{"compound": "amorphous mixed oxide of indium, gallium and zinc in the atomic proportions 5:1:6", "system": "O atom (neighbours Zn at 1.98 Å (which has 4 O), Zn at 1.98 Å (4 O), Zn at 2.07 Å (4 O), In at 2.17 Å (5 O); 2.45 Å from the defect) at an O vacancy holding one H (charge +1; as H on metal; the missing O was bonded to 2 In and 2 Zn; nearest metals In at 1.8 Å, In at 2.1 Å, Zn at 2.4 Å, Zn at 2.7 Å and Zn at 2.9 Å)", "method": "LAK on r²SCAN geometries", "remark": "such values missed their lab check; a learned potential made the glass; includes a lasting rearrangement of the glass", "quadrupole coupling C_Q of ¹⁷O [MHz]": 2.35, "field-gradient asymmetry η": 0.48}